First-principles data

Crystal; System; Theory; Remark; Initial-state Zn 1s core-level shift (CLS) from the mean Zn binding energy in the defect-free film [eV]; Initial-state Zn 1s core-level binding energy shift relative to the same atom in the defect-free structure [eV]
amorphous InGaZnO4 generated with a cooling rate of 270 K/ps; "Zn atom (bonded to 6 O; 3.84 Å from the defect) at an O vacancy holding two H (charge 0; as two H on metals; the missing O was bonded to 1 In, 1 Ga and 2 Zn; nearest metals Ga at 1.8 Å, Zn at 2.0 Å, In at 2.2 Å, Zn at 2.3 Å and In at 3.6 Å)"; r2SCAN; "not checked against measurements; a learned potential made the glass; with the core hole its sign may differ"; -0.35; 0.00